DFT results

At the r²SCAN with HSE06 band edges level, a vacant Si site (Va_Si) in ZnCaSi2O6 clinopyroxene shows a number of unpaired electrons in the +2 charge state of 0.00, a number of unpaired electrons in the +1 charge state of 1, a number of unpaired electrons in the 0 charge state of 2, a number of unpaired electrons in the -1 charge state of 1, a number of unpaired electrons in the -2 charge state of 0.00 and a number of unpaired electrons in the -3 charge state of 1.
At the r²SCAN with HSE06 band edges level, Mg on Cu's site in Cu2CdSiSe3S [Cm] (in the growth that favours it most) (remark: further charges may be stable) shows a ΔE_f(q = +1) with the Fermi energy at the VBM of -0.04 eV and a ΔE_f(q = 0) with the Fermi energy at the VBM of 1.62 eV.
According to r²SCAN with HSE06 band edges, Cl substituting for O (Cl_O) in BaNb2O6 (barium metaniobate) [Pbam] (site multiplicity 4, Wyckoff letter h, frac. coords 0.2 0.54 0.5) (remark: further charges may be stable) has a photoluminescence linewidth at 300 K for recombination of a valence-band hole with the defect in charge state 0 of 0.62 eV.
At the CCSD(T) embedded in RPA+ level, interstitial Al (Al_i) diffusion in rutile tin dioxide (triply positive) (remark: this method missed its lab check) shows a migration energy along the [0 0 1] direction of 0.23 eV.